Simulation summary

Cs3MoNaO8W (space group P3m1) by mTASK => calculated minimum direct band gap 6.056 eV
Co3AsTe4 (space group I-42m) by r²SCAN (remark: doubtful: the run may have ended in a false, metastable or unconverged electronic or spin state) => E_f 0.14 eV/atom
KLi2S2SbSe2 (space group Fmm2) by GGA-PBEsol => bulk modulus K 24 GPa
Ag3Cd (space group Pm-3m) by WC => electronic density of states near the Fermi level (within about 0.2 eV) 0.274 states/eV per atom, average vF 12.62 10⁵ m/s